1. C9H5N (space group P-1, #2), at 2 GPa: r2SCAN+D3(BJ) (remark: doubtful) CBM effective mass 2.72 m_0